First-principles data

PtCu5 (#12) by PET-OMAD-S (machine-learned potential) → energy of formation -0.07 eV/atom
HfRhSi (#62) by PBEsol → energy of formation -1.12 eV/atom
Sc2Co3Pt (#166) by LDA (remark: doubtful: it includes the strain energy of another functional's geometry) → energy of formation -0.60 eV/atom
SrMg2Ag2Sn2 (#166) by HSE06 (remark: doubtful: it includes the strain energy of another functional's geometry) → energy of formation -0.39 eV/atom
AgTaSe2S (#36) by r²SCAN → energy of formation -0.66 eV/atom
AuSn5P4 (#139) by BEEF-vdW (remark: doubtful: it includes the strain energy of another functional's geometry) → energy of formation 0.02 eV/atom
In3Al2AsSb4 (I-4m2) by PBEsol → energy of formation -0.11 eV/atom
SrAu3Si2 (#12) by rev-vdW-DF2 (remark: doubtful: it includes the strain energy of another functional's geometry) → energy of formation -0.40 eV/atom
Sn5STe4 (R-3m) by r²SCAN (remark: doubtful: it includes the strain energy of another functional's geometry) → energy of formation -0.27 eV/atom
Cu2SeTe (I-42d) by HSE06 (remark: doubtful: it includes the strain energy of another functional's geometry) → energy of formation -0.06 eV/atom
RbMn3Cr2S8 (#12) by SevenNet-l3i5 (machine-learned potential) → energy of formation -0.74 eV/atom
CuMnGaSeS2 (#1) by PBEsol (remark: not the ground state) → energy of formation -0.49 eV/atom